r2SCAN+U gives the orthorhombic Fe1 O4 P1 (101) surface [C2221, no. 20] a surface energy γ of 0.79 J/m^2.